* SrPtAl6 (P4/mmm), Cu substituting for Pt, 1 in 4: DFT (PBEsol) density of states N(E) averaged over approximately E$_F$ ± 0.4 eV 0.284 states/eV per atom
* Fe$_3$Rh$_4$Cu (P4/mmm): DFT (PBEsol) density of states N(E) averaged over approximately E$_F$ ± 0.4 eV 0.973 states/eV per atom, spin polarization near E$_F$ 1.99 %, highest spin moment of any atom 3.200 μ_B
* molybdenum mononitride (MoN) (P3m1), B$_{\mathrm{N}}$ center, sublattice concentration 1/18: DFT (PBEsol) density of states N(E) averaged over approximately E$_F$ ± 0.4 eV 0.504 states/eV per atom
* Fe$_4$Al$_3$B$_2$ (P4/mmm), Co$_{\mathrm{Fe}}$ center (14-fold site), sublattice concentration 1/16: HSE12s (remark: doubtful: the cell isn't fully relaxed) density of states N(E) averaged over approximately E$_F$ ± 0.4 eV 0.110 states/eV per atom
* Pt$_3$Se$_4$ (R$\bar{3}$m): rVV10 density of states N(E) averaged over approximately E$_F$ ± 0.4 eV 0.373 states/eV per atom
* MgAu5Al2 (Cmmm): DFT-LDA density of states N(E) averaged over approximately E$_F$ ± 0.4 eV 0.244 states/eV per atom
* La$_5$Pt$_2$Sn (Fmmm), V$_{\mathrm{La}}$ (q = 0) center (site 1 of 3), supercell of 32 atoms: HSE06 hybrid DFT density of states N(E) averaged over approximately E$_F$ ± 0.4 eV 0.791 states/eV per atom
* nickel (Ni), Sc$_{\mathrm{Ni}}$ center, sublattice concentration 1/27: DFT (PBEsol) density of states N(E) averaged over approximately E$_F$ ± 0.4 eV 1.484 states/eV per atom, spin polarization near E$_F$ -56.63 %, highest spin moment of any atom 0.611 μ_B
* In$_3$GaS$_4$Te$_2$ (Cm): DFT (PBEsol) density of states N(E) averaged over approximately E$_F$ ± 0.4 eV 0.091 states/eV per atom
* CaYIn$_6$ (P4/mmm): r2SCAN+SOC density of states N(E) averaged over approximately E$_F$ ± 0.4 eV 0.438 states/eV per atom
* silver arsenate (Ag$_3$AsO$_4$) (P$\bar{4}$3n), Al$_{\mathrm{Ag}}$ center, Al doping level: 16.7%: MVS (remark: doubtful: the average over energy may be far from the value at the Fermi level itself, and can even change the other way) density of states N(E) averaged over approximately E$_F$ ± 0.4 eV 0.272 states/eV per atom
* Ta5VSn2 (P-4m2), Mo substituting for V, 1 in 4: r2SCAN+rVV10 density of states N(E) averaged over approximately E$_F$ ± 0.4 eV 0.956 states/eV per atom
* Zr3CAs (Cmcm), Si substituting for As, 1 in 6: HSE06 hybrid DFT density of states N(E) averaged over approximately E$_F$ ± 0.4 eV 0.350 states/eV per atom
* CaScZn$_4$ (F$\bar{4}$3m), Lu$_{\mathrm{Sc}}$ center, sublattice concentration 1/4: r2SCAN+D3(BJ)+SOC density of states N(E) averaged over approximately E$_F$ ± 0.4 eV 0.454 states/eV per atom
* Zr5Sb3S (P-31m), neutral Sb vacancy, 54-atom cell: OFR2 density of states N(E) averaged over approximately E$_F$ ± 0.4 eV 0.597 states/eV per atom
* MgZr2As2 (P4/mbm), W substituting for Zr, 1 in 12: r2SCAN+SOC density of states N(E) averaged over approximately E$_F$ ± 0.4 eV 0.494 states/eV per atom
* Sc2Ru4GaIn (P4/mmm): r2SCAN meta-GGA density of states N(E) averaged over approximately E$_F$ ± 0.4 eV 1.019 states/eV per atom
* Nb$_2$Mo$_2$S$_7$Se (P3m1): GFN1-xTB (tight binding) (remark: doubtful: it relaxed to a cell whose proportions differ from the given one's by over 8%) density of states N(E) averaged over approximately E$_F$ ± 0.4 eV 0.480 states/eV per atom
* Au$_4$Cu$_3$ (I4/mmm), Au$_{\mathrm{Cu}}$ (q = 0) center (13-fold site), supercell of 35 atoms: GAM density of states N(E) averaged over approximately E$_F$ ± 0.4 eV 0.282 states/eV per atom
* Ca4Pd2N (I4/mmm), neutral O interstitial, 35-atom cell: EV93 density of states N(E) averaged over approximately E$_F$ ± 0.4 eV 0.332 states/eV per atom
* NbSi (P2$_1$3), V$_{\mathrm{Si}}$ (q = 0) center, supercell of 32 atoms: DFT-LDA density of states N(E) averaged over approximately E$_F$ ± 0.4 eV 0.583 states/eV per atom
* AuZn (P2$_1$3): DFT (PBEsol) density of states N(E) averaged over approximately E$_F$ ± 0.4 eV 0.242 states/eV per atom
* HfMn (Fd$\bar{3}$m): DFT-LDA density of states N(E) averaged over approximately E$_F$ ± 0.4 eV 1.261 states/eV per atom
* LaAs$_5$ (P2$_1$/m), V$_{\mathrm{La}}$ (q = 0) center, supercell of 36 atoms: DFT (PBEsol) density of states N(E) averaged over approximately E$_F$ ± 0.4 eV 0.294 states/eV per atom
* Al$_2$AsP (P4/mmm): DFT-LDA (remark: doubtful) density of states N(E) averaged over approximately E$_F$ ± 0.4 eV 0.367 states/eV per atom
* Ta3NbRu4 (P4/mmm), Ni substituting for Ru (site 1 of 4), 12.5% Ni: WC density of states N(E) averaged over approximately E$_F$ ± 0.4 eV 0.872 states/eV per atom
* Ga$_4$AlBN$_4$BiSb (Cm): vdW-DF3-opt2 density of states N(E) averaged over approximately E$_F$ ± 0.4 eV 0.224 states/eV per atom
* Mg$_2$AuAg (P4/mmm): r2SCAN+SOC density of states N(E) averaged over approximately E$_F$ ± 0.4 eV 0.276 states/eV per atom
* Ru$_2$CoAl$_3$ (P$\bar{3}$m1), Ag$_{\mathrm{Ru}}$ center, sublattice concentration 1/12: DFT (PBEsol) density of states N(E) averaged over approximately E$_F$ ± 0.4 eV 0.659 states/eV per atom
* Hf6GaBi2 (P-62m), neutral Hf vacancy (11-fold site), 27-atom cell: DFT (PBEsol) density of states N(E) averaged over approximately E$_F$ ± 0.4 eV 0.546 states/eV per atom
* Ca$_2$MnNi$_3$As$_4$ (C222), Zr$_{\mathrm{Ca}}$ center, sublattice concentration 1/6: DFT-LDA density of states N(E) averaged over approximately E$_F$ ± 0.4 eV 0.473 states/eV per atom, spin polarization near E$_F$ -5.42 %, M$_{tot}$ per cell 10.94 μ_B, highest spin moment of any atom 3.756 μ_B
* Ti$_2$Ni (Fd$\bar{3}$m), Ge$_{\mathrm{Ni}}$ center, sublattice concentration 1/8: HSE06 hybrid DFT density of states N(E) averaged over approximately E$_F$ ± 0.4 eV 0.555 states/eV per atom